Computed values

| formula | symmetry | case | theory | remark | E_form [eV] | experiment |
|---|---|---|---|---|---|---|
| SnSi7Ge8 | I-4m2 | neutral Ge-on-Si antisite (site 1 of 2), 32-atom cell, from the pure elements | SevenNet-0+D3(BJ) (machine-learned potential) | - | -0.02 | - |
| SiC | P63/mmc | H_i^0, 48-atom host supercell, C-rich regime | PBEsol | - | 1.40 | - |
| hcp Mg | P63/mmc | neutral Mg vacancy, 36-atom cell, from the pure elements | r2SCAN+rVV10 | doubtful: it includes the strain energy of another functional's geometry | 1.02 | Mg (hcp, P63/mmc): vacancy formation energy 0.79 eV |
| WMoSe2Te2 | P3m1 | V_Mo^0, 24-atom supercell, referenced to the pure elements | rev-vdW-DF2 | - | 3.69 | - |
| Zr2TaCo2Si3 | Cmc21 | V_Ta^0, 48-atom supercell, referenced to the pure elements | PET-OMAD-S (machine-learned potential) | - | 3.11 | - |
| Hf3CN2 | I4/mmm | O_i^0, 30-atom supercell, referenced to the pure elements | PW91 | doubtful: it includes the strain energy of another functional's geometry | 0.23 | - |
| AuAlSb4O12 | P2/m | Al_Sb^0 (site 1 of 2), 36-atom supercell, referenced to the pure elements | r2SCAN+SOC | doubtful: it includes the strain energy of another functional's geometry | -4.43 | - |
| BaAl4 | I4/mmm | neutral Al vacancy (5-fold site), 45-atom cell, Al-rich | PET-OMAD-S (machine-learned potential) | - | 1.09 | - |